Calculated properties

With AM05, we obtain for intermetallic YPd2Sn2 (space group I4/mmm) (in the unit cell of YPd2Ge2) a calculated bandgap of 0.00 eV.